DFT results

Within r2SCAN+rVV10//rev-vdW-DF2, a (111)-oriented Rh2Si surface (Pnma) (outer planes as cut: Rh/Si/Si/Rh at depths of 0.0/0.1/0.3/0.9 Å, axes: 5.5 × 3.9 × 7.4 Å) (remark: not checked against measurements) is found to have a WF of 4.98 eV.
Within DFT-r2SCAN, cleavage through a sheet of Zn on Cu sites in the (111) plane of Cu (Fm-3m) (4.52 Zn per nm² or 1 per 4 primitive cells of the plane, neutral cell, cut between atomic planes 2.06 Å apart, with Zn on the relaxed surface after cleaving) is found to have a WF (of the face with Zn) of 4.84 eV.
In the lab, NiSi2 (Fm-3m) shows a work function of 5.03 eV. a (110)-oriented NiSi2 surface (Fm-3m) was studied in r2SCAN+rVV10//rev-vdW-DF2 (remark: not checked against measurements), where its WF equals 4.72 eV.
In experiments on the (110) surface of W (Im-3m), the work function is 5.25 eV ((110) face, clean surface before Cs exposure). a (110)-oriented W surface (Im-3m) (unreconstructed) was studied in r2SCAN+rVV10 on rescaled PBEsol geometries (remark: not checked against measurements), where its WF equals 4.97 eV.